First-principles data

| Formula | Space group | System | Theory | Remark | Result |
|---|---|---|---|---|---|
| bond-switching model of amorphous SiO2 at normal density | - | one He atom, most stable site in a single supercell, center 2.93 Å from the nearest unperturbed host atom, shortest guest–host distance d(He–O) = 2.94 Å | PBE0-D3(BJ) on r²SCAN+rVV10 geometries | not checked against measurements; the glass is a bond-switching model | ΔE_sol (free gas → dissolved state, negative if exothermic) -0.04 eV |
| tantalum disilicide | P6_222 | interstitial Pt | r²SCAN | not checked against measurements | impurity formation energy of Pt with μ_Pt = E_bulk(Pt) 2.65 eV |
| niobium monocarbide | Fm-3m | Ru replacing C, chemical-potential range limited by precipitation of the pure elements or by vacancies forming spontaneously, without other compounds as competing phases | optB86b-vdW on r²SCAN geometries | not checked against measurements | Ru impurity formation energy in the Nb-rich limit, referenced to bulk Ru 4.74 eV; Ru impurity formation energy in the C-rich limit, referenced to bulk Ru 4.87 eV |
| Tl atom inserted into amorphous Pd78Cu6Si16 | - | geometry-optimized from the largest cavities, site average | RPBE on r²SCAN geometries | not checked against measurements; a learned potential made the glass | E_sol vs. bulk Tl 0.38 eV; transition-state solution energy for the easiest hop, relative to bulk thallium 1.29 eV |
| titanium silicon carbide | P6_3/mmc | interstitial Al | RPBE on r²SCAN geometries | not checked against measurements; a lower, disordered structure isn't counted; it pushes an atom of Si off its site | impurity formation energy of Al with μ_Al = E_bulk(Al) 1.47 eV |
| Sn atom inserted into amorphous Si3N4 | - | q = +4 e, Fermi level in mid-gap, arithmetic mean over the global-minimum sites of the cells | PBEsol on r²SCAN geometries | not checked against measurements; a learned potential made the glass; charge or spin leaves the guest in some cells; an electronic state is unsure; the guest binds to a flaw of the glass in some cells | E_sol vs. bulk Sn 6.20 eV; formation energy with μ_Sn set to the energy of an isolated Sn atom 2.63 eV |
| interstitial Sb in fluorinated silica glass (SiOF) containing 7% F | - | q = +3 e, Fermi level in mid-gap, arithmetic mean over the global-minimum sites of the cells | PBEsol on r²SCAN geometries | not checked against measurements; the glass is a bond-switching model | E_sol vs. bulk Sb 7.66 eV; formation energy with μ_Sb set to the energy of an isolated Sb atom 4.56 eV |
| tungsten carbide | P-6m2 | Ag replacing C, chemical-potential range limited by precipitation of the pure elements or by vacancies forming spontaneously, without other compounds as competing phases | r²SCAN | not checked against measurements | Ag impurity formation energy in the W-rich limit, referenced to bulk Ag 9.85 eV; Ag impurity formation energy in the C-rich limit, referenced to bulk Ag 10.31 eV |
| amorphous SiBCN containing 8 atomic percent hydrogen (modeled as Si28B24N54C8H10) | - | one H2 molecule, most stable location in one simulation box, center-to-nearest-atom distance in undisturbed glass: 2.39 Å, shortest H···H contact: 2.31 Å | r²SCAN+rVV10 | not checked against measurements; the glass is a bond-switching model; for the intact gas, which may also react with the glass | ΔE_sol (free gas → dissolved state, negative if exothermic) -0.19 eV; ZPE correction to the solution energy 0.07 eV |
| pentatitanium trisilicide | P6_3/mcm | Au replacing Ti, energetically preferred inequivalent site, rich-limit μ set by the bulk elements or by vacancies forming spontaneously, secondary compounds excluded | r²SCAN | not checked against measurements | Au impurity formation energy in the Ti-rich limit, referenced to bulk Au 1.46 eV; Au impurity formation energy in the Si-rich limit, referenced to bulk Au 0.16 eV |
| interstitial Pb in organosilicate glass (SiCOH) with a CH3/Si ratio of 2/3 | - | q = +1 e, Fermi level in mid-gap, arithmetic mean over the global-minimum sites of the cells | PBEsol on r²SCAN geometries | not checked against measurements; the glass is a bond-switching model | E_sol vs. bulk Pb 2.30 eV; formation energy with μ_Pb set to the energy of an isolated Pb atom -1.04 eV |
| Tl_i in a-SiN:H ([H] = 20 at.%) | - | q = +1 e, Fermi level in mid-gap, arithmetic mean over the global-minimum sites of the cells | r²SCAN | not checked against measurements; the glass is a bond-switching model; the guest binds to a flaw of the glass in some cells | E_sol vs. bulk Tl 0.98 eV; formation energy with μ_Tl set to the energy of an isolated Tl atom -1.11 eV |